First-principles data

L12 Rh₃Ta (Pm3̄m), point defect Sb_{Rh}, 1 in every 24 substituted / vdW-DF3-opt2 / density of states within about 0.4 eV of the Fermi level: 0.538 states/eV per atom
TaHfCN (P3m1) / mTASK / density of states within about 0.4 eV of the Fermi level: 0.158 states/eV per atom
La6In2C (Fm-3m), Cd substituting for In, 1 in 8 / vdW-DF2 / density of states within about 0.4 eV of the Fermi level: 1.131 states/eV per atom
Ga₈NiMg₂ (Cmmm), point defect Cd_{Ga} (site 2 of 3), 1 in every 24 substituted / DFT-PBEsol / density of states within about 0.4 eV of the Fermi level: 0.361 states/eV per atom
Au₂Ir₆TaY₇ (Imm2), dopants far apart / r2SCAN+SOC / density of states within about 0.4 eV of the Fermi level: 0.551 states/eV per atom
Zr₅P₂Se₄ (C2/m) / HSE12s / density of states within about 0.4 eV of the Fermi level: 0.288 states/eV per atom
InNi₄Ca₂Sb₃ (C222), point defect La_{Ca}, 1 in every 6 substituted / DFT (LDA) / density of states within about 0.4 eV of the Fermi level: 0.571 states/eV per atom
ScTiNi (Pnma) / DFT-HSE06 / density of states within about 0.4 eV of the Fermi level: 0.465 states/eV per atom
RuHf₂Ge₂ (P4/mbm), neutral point defect Vac_{Hf}, periodic cell with 30 atoms / DFT-r2SCAN / density of states within about 0.4 eV of the Fermi level: 0.451 states/eV per atom
Pb₃Th₅ (P6₃/mcm), point defect Ge_{Pb}, 1 in every 12 substituted / DFT-PBEsol / density of states within about 0.4 eV of the Fermi level: 0.956 states/eV per atom
Al₂Zr₂Si₂C₅ (R3̄m) / DFT (LDA) / density of states within about 0.4 eV of the Fermi level: 0.132 states/eV per atom
ZnAuZrSc (P4mm), point defect Mn_{Zr}, 1 in every 8 substituted / DFT-PBEsol / density of states within about 0.4 eV of the Fermi level: 0.840 states/eV per atom / spin polarisation near the Fermi level: -3.19 % / net spin moment of the cell: 4.09 μB / largest spin moment on one atom: 3.875 μB
B2 RuAl (Pm-3m) / DFT (LDA) / density of states within about 0.4 eV of the Fermi level: 0.766 states/eV per atom
Au₄SrAs₂ (P4₂/mnm), neutral point defect Au_{As}, periodic cell with 28 atoms / DFT-r2SCAN / density of states within about 0.4 eV of the Fermi level: 0.260 states/eV per atom
PtTi₆Ge₂ (P6̄2m), neutral point defect Vac_{Ti} (13-fold site), periodic cell with 27 atoms / HSE12s / density of states within about 0.4 eV of the Fermi level: 0.816 states/eV per atom
Rh₅Ba₂Ge₄ (Fmmm), neutral point defect Baᵢ, periodic cell with 33 atoms / r2SCAN+SOC / density of states within about 0.4 eV of the Fermi level: 0.358 states/eV per atom